Simulation summary

At the r2SCAN+rVV10 level, the band of the antisymmetric C-H stretch of CH3 bonded to Si (6 modes per cell) at the reacting site before the step O-SiMe3* + AlMe2(OiPr) → O-AlMe(OiPr)* + SiMe4 (earlier: SiMe3(NMe2) binds at O-H and loses NMe2 as HNMe2) on α-cristobalite SiO2(101) with 4.9 single silanols per nm² (1.6 nm² cell) shows a mean bond distance of the stretching bonds of 1.095 Å and a Cartesian force constant of the bonded pair projected onto the bond axis of 30.0 eV/Å².